Computed values

Ti2Ru intermetallic (P-3m1) by r2SCAN → magnetization M 0.42 μB per atom
ScVNO (P4/mmm) by PET-OMat-S (machine-learned potential) → Hill shear modulus 109.1 GPa, Hill Young's modulus EH 273.9 GPa, Γ-point frequency of the computational cell's topmost phonon branch 486.8 1/cm, polycrystalline Poisson's ratio ν (Hill average) 0.255, isotropic aggregate VP 8.376 km/s, S-wave velocity of the polycrystalline material 4.804 km/s
Pb3NiN2O (P4/mmm) by PBEsol → cell volume per atom 16.9 Å^3/atom
Sr2LaSnO (strontium lanthanum tin oxide) (P4/mmm) by r2SCAN → stiffness matrix element C33 117.6 GPa, stiffness matrix element C44 38.74 GPa, polycrystalline Poisson's ratio ν (Hill average) 0.227, isotropic aggregate VP 4.387 km/s, S-wave velocity of the polycrystalline material 2.606 km/s, Debye temperature from elastic constants 287.8 K